Computed values

alpha-V2O5 [Pmmn] by r2SCAN+rVV10 -> elastic constant (C11) 270 GPa, elastic constant (C12) 131 GPa, elastic constant (C13) 41.8 GPa, elastic constant (C22) 221 GPa, elastic constant (C23) 56.9 GPa, elastic constant (C33) 48.8 GPa
NaTlS<sub>2</sub>O<sub>7</sub> [P-1, no. 2] by r²SCAN -> mean Bader charge (Na) 0.91 e, mean Bader charge (Tl) 0.89 e, mean Bader charge (S) 3.98 e, mean Bader charge (O) -1.39 e
Pd<sub>2</sub>CuIn [I4/mmm, no. 139] by r²SCAN -> nearest neighbours (Pd–Cu) 2.74 Å, nearest neighbours (Pd–In) 2.74 Å
NaLi<sub>2</sub>SbCl<sub>6</sub> [R3, no. 146] by r2SCAN shifted to the HSE06 gap -> refractive index at 589 nm (across c) 1.98, refractive index at 589 nm (along c) 1.93
GdTeI [Pmmn, no. 59] by r2SCAN+rVV10 -> hole mass (along a) 0.33 m_e, hole mass (along b) 0.70 m_e
WNi2Pt [Pnma] by r²SCAN -> states at the Fermi level 0.59 per eV per atom
Cs<sub>2</sub>SeI<sub>6</sub> [Fm-3m, no. 225] by r2SCAN+rVV10 -> field gradient Vzz (Cs) 0.00 ×10²¹ V/m², field gradient Vzz (Se) 0.00 ×10²¹ V/m², field gradient Vzz (I) 74.0 ×10²¹ V/m², field gradient's asymmetry (I) 0.00, quadrupole coupling size (I) 1231 MHz, highest NQR line (I) 369 MHz
NaRa<sub>4</sub>Bi<sub>3</sub>O<sub>12</sub> [Im-3m, no. 229] by r²SCAN -> formation energy -1.95 eV per atom
ZnCoF<sub>5</sub> [P-1, no. 2] by r2SCAN+U -> largest spin moment within a sphere 3.11 μB
Ca2YMg2 [Cmmm] by r²SCAN -> width of hyperbolic range 0.00 eV, mean interband ε2 from 800 to 2500 nm 29
Mg3Hf2ZrN6 [C2/m] by r²SCAN -> elastic constant (C46) -35.1 GPa
Nb<sub>8</sub>Ge [Fmmm, no. 69] by r²SCAN -> permittivity at 633 nm (ε1) -7.9, permittivity at 633 nm (ε2) 24